Calculated properties

With r2SCAN+rVV10//rev-vdW-DF2, we obtain for the reaction RuHCl3* → RuCl3* + H* on Al-terminated RuAl(100) (remark: the same calculation in rev-vdW-DF2 missed its lab check) an Ea from the adsorbed reactant of 1.44 eV.

Calculations on the reaction [CHO2]* + HfCl4 → Cl* + [CHO2]HfCl3 at a full inhibitor layer of HCOOH (bound by HCOOH + NH2* → CHO2* + NH3; 4.3 per nm²) on non-crystalline Si₃N₄ with 4.3 surface NH₂ and 4.3 surface NH per square nanometer (1.16 nm² cell) with ωB97M-V//r2SCAN+rVV10 (remark: not checked against measurements; its edge-sharing tetrahedra may be unusually reactive; one patch of a glass that a learned potential made; the slab has a lower form) yield a transition-state energy relative to the separated reactants of 0.30 eV, an ETS − EIS, with the adsorbed state as initial state (IS) of 2.07 eV, an energy change of reaction from isolated reactants to adsorbed products of -0.91 eV and a ΔE, separated reactants → separated products of 0.23 eV.

Calculations on Ti-substituted Pca2₁ Hf₀.₅Zr₀.₅O₂, 6.25% of cation sites ((111) film at -3% biaxial strain, one quasi-random Hf15Zr15Ti2O64 cell, single domain, axis 1 the long one and 3 along the polarization as counted from fluorite) with r2SCAN meta-GGA (remark: not checked against measurements) yield a piezoelectric stress coefficient e33 of -2.09 C/m2, a piezoelectric stress coefficient e31 of -1.55 C/m2, a piezoelectric stress coefficient e32 of -2.05 C/m2, a piezoelectric stress coefficient e15 of -0.24 C/m2 and a piezoelectric stress coefficient e24 of 0.84 C/m2.

With r2SCAN+rVV10, we obtain for the reaction O-H* + O-SiH2(NHtBu)* → (O)2SiH2* + tBuNH2 (later ligand exchange; following O-H* + SiH2(NHtBu)2 → O-SiH2(NHtBu)* + tBuNH2; the grafted Si is bonded to one O of the surface) on amorphous SiO₂ surface bearing 4.1 OH groups per nm² (1.45 nm² cell) (remark: one patch of a glass that a learned potential made) a transition-state interatomic distance of the H–N bond made in the reaction of 1.07 Å, a transition-state interatomic distance of the Si–O bond made in the reaction of 2.49 Å, a d(O–H) at the TS (bond cleaved) of 1.62 Å, a d(Si–N) at the TS (bond cleaved) of 1.85 Å and a lower bound on the imaginary vibrational wavenumber of the transition state of 116 cm⁻¹.

With HSE06-D3(BJ)//r2SCAN+rVV10, we obtain for the reaction O-H* + Ta(NMe2)5 → O-Ta(NMe2)4* + HNMe2 (first ligand exchange) on hydroxylated α-Al2O3(0001), with 15.3 bridging OH per nm² (1.37 nm² cell) (remark: not checked against measurements; includes a rearrangement after desorption; other bonds change too) a desorption energy of the gas-phase product of -0.65 eV.

With PBEsol on HSE06 geometries, we obtain for the N_O-Ge_In associate in bixbyite In₂O₃ (charge +3, spin 1/2, on the In site with 6 O at a mean 2.19 Å, about C1 symmetry, nucleus: In with 5 O at 2.09 to 2.17 Å, 3.03 Å from the atom with the most spin) (remark: the isotropic part lacks core polarization) an A_iso(¹¹⁵In) of -10.4 MHz and an anisotropic ¹¹⁵In hyperfine interaction constant b (A∥ = a + 2b) of 2.23 MHz.

With HSE06 on r2SCAN geometries, we obtain for an O atom (bonded to 4 Zn; 3.89 Å from the defect) at an O vacancy (charge 0; the missing O was bonded to 4 Zn; nearest metals Zn at 1.5 Å, Zn at 1.6 Å, Zn at 2.3 Å, Zn at 2.4 Å and Zn at 3.6 Å) in a-GaZnO (Ga:Zn = 1:5) (remark: such values missed their lab check; a learned potential made the glass) a ¹⁷O C_Q of 2.01 MHz.

Calculations on anatase TiO2 with 1 Te for Ti in 16 formula units (stress-free, space group C2, the ideal anatase cell's axes a ≤ b) with PBEsol on r2SCAN+rVV10 geometries (remark: this method missed its lab check; functionals give different space groups) yield an ion-clamped dielectric constant in the a direction of 7.38, an ε^∞_bb of 7.38 and a clamped-ion dielectric constant in the c direction of 6.65.

With r2SCAN meta-GGA, we obtain for an O vacancy plus 2 Cl near the a-SiO₂/a-InGaZnO₄ heterointerface, model 2 (1.2 Å into the amorphous InGaZnO4 from interface 1) (remark: one site in one model; shallow levels aren't counted; includes a wider rearrangement of the stack) an equilibrium charge state for EF = E_VBM of a-InGaZnO₄ of 2 e and a stable charge state at the CBM of amorphous InGaZnO₄ of 0.00 e.

Calculations on the gas-phase dissociation SbHMe2 → SbMe2 + H with B2GP-PLYP-D3(BJ)//ωB97X-D3(BJ) (remark: not checked against measurements) yield a bond dissociation energy at 0 K of 2.72 eV.

With r2SCAN+rVV10, we obtain for the reaction Al* + 3 F* + H(Me2amd)(g) → Al vacancy + AlF2(Me2amd)(g) + HF(g) (Me2amd = N,N'-dimethylacetamidinate) at a top Al atom (originally bonded to 4 F and 2 O) on amorphous AlOF (in a rebuilt form of the surface, 1.39 nm² cell) (remark: this method missed its lab check on which materials etch; one site of one small amorphous model) an overall reaction energy, normalized per atom removed of 5.17 eV.

Calculations on an unsupported (1̄11) nanosheet comprising 6 cationic layers of m-Hf₀.₅Zr₀.₅O₂ (P21/c) (Hf and Zr in alternate planes, 2×1 cell, bare) with one-shot HSE06 on r2SCAN+rVV10 orbitals and geometries (remark: not checked against measurements; the k-mesh can miss a band edge) yield an electron affinity from the bulk CBM, averaged over both surfaces of 2.50 eV.